DFT results

ordered Mg0.5Zn0.5Au (P4/mmm, no. 123) | r²SCAN | resistivity times mean free path, ρλ (along c) 8.664 10⁻¹⁶ Ω m²